| Compound | Space group | Functional | Result |
|---|---|---|---|
| RbCmS4 | P4/nbm, #125 | r²SCAN+rVV10 | conduction-band effective mass parallel to the ab plane 0.52 m₀; effective electron mass in the c direction 5.4 m₀ |
| Ca3NiTiO6 | R-3c | r²SCAN+U | conduction-band effective mass parallel to the ab plane 30 m₀; effective electron mass in the c direction 7.1 m₀ |
| Cu3Rb7O8 | P1, #1 | r2SCAN | effective electron mass in the c direction 5.1 m₀; electron effective mass at 11° from [1−10] 30 m₀ |
| Tl(NO3)2 | P1 | r2SCAN | effective electron mass at 8° to the a direction 2.2 m₀; electron effective mass at 16° from [01−1] 3.5 m₀; electron effective mass at 14° from [1−1−1] 4.8 m₀ |
| perovskite-type RbNbO3 | Amm2 | r2SCAN | electron effective mass m_e* along the a direction 0.43 m₀; effective electron mass in the c direction 0.89 m₀; m_e* along b 1.2 m₀ |
| KCsSe | Pnma, #62 | r²SCAN+rVV10 | electron effective mass m_e* along the a direction 0.28 m₀; effective electron mass in the c direction 0.29 m₀; m_e* along b 0.31 m₀ |
| MgSiF6 | R-3, #148 | r2SCAN | conduction-band effective mass parallel to the ab plane 0.57 m₀; effective electron mass in the c direction 0.56 m₀ |
| Ta2Ra3O8 | R-3m, #166 | r2SCAN | conduction-band effective mass parallel to the ab plane 0.35 m₀; effective electron mass in the c direction 0.49 m₀ |
| RhPbLiF6 | P-31c, #163 | r2SCAN | conduction-band effective mass parallel to the ab plane 4.4 m₀; effective electron mass in the c direction 2.5 m₀ |
| Li3NbO4 | Pmn21 | r2SCAN | effective electron mass in the c direction 4.2 m₀; m_e* along b 7.0 m₀; electron effective mass m_e* along the a direction 12 m₀ |
| C4H10N8O8 | P21/c, #14 | r²SCAN+rVV10 | electron effective mass m_e* at 19° from c 4.8 m₀; m_e* along b 7.3 m₀; m_n* at 19° to the bc-plane normal 11 m₀ |
| NbBeCaN3 | P21/m, #11 | r2SCAN | m_e* along b 0.46 m₀; effective electron mass at 5° to the a direction 0.73 m₀; m_e* (5° from c*) 6.2 m₀ |
| In4YBr7 | C2/m, #12 | r²SCAN+rVV10 | m_e* along b 0.49 m₀; electron effective mass m_e* at 2° from c 0.84 m₀; m_n* at 2° to the bc-plane normal 2.6 m₀ |
| ordered Cs0.5K0.375Na0.125F | R-3m, #166 | r2SCAN | conduction-band effective mass parallel to the ab plane 0.47 m₀; effective electron mass in the c direction 0.75 m₀ |
| LaGaTe2 | R-3m | r²SCAN+rVV10 | conduction-band effective mass parallel to the ab plane 0.44 m₀; effective electron mass in the c direction 0.87 m₀ |
| FrPmSe2 | R-3m | r²SCAN+rVV10 | conduction-band effective mass parallel to the ab plane 0.43 m₀; effective electron mass in the c direction 0.58 m₀ |